Calculated properties

formula  symmetry  system  method  result
Ta2SiP  P4mm, #99  -  r2SCAN+D3(BJ)-ATM  calculated band gap 0.00 eV
HfNi3Zn4  I4/mmm  on the lattice of HfTi3Zn4  SCAN  density of states within about 0.2 eV of the Fermi level 0.813 states/eV per atom; spin polarisation near the Fermi level 32.49 %; largest spin moment on one atom 0.555 μB
TaGeSb  P4/nmm, #129  -  PBEsol  phonon-limited resistivity at 300 K 46.9 μΩ cm
Ga5PSb4  R3m, #160  on the lattice of In5PSb4  r2SCAN  density of states within about 0.2 eV of the Fermi level 0.056 states/eV per atom